{"compound": "methylated amorphous SiO2 with 2.8 × 10¹⁴ Si-CH3/cm² and 1.4 × 10¹⁴ OH/cm² (SiOCH model)", "system": "reaction C8H18O3P* + H2 → OctPO3H2 + H* at a full inhibitor layer of octylphosphonic acid (bound by OctPO3H2 + OH* → PC8H18O3* + H2O; 0.7 per nm²), surface cell area 1.45 nm²", "method": "rev-vdW-DF2//r2SCAN+rVV10", "remark": "r2SCAN+rVV10 missed its lab check on layers' densities and losses; crowded by its periodic images; one patch of a glass that a learned potential made; the slab may have a lower form", "activation barrier (from the adsorbed state) [eV]": 1.47, "transition-state energy (relative to the separated reactants) [eV]": 1.36}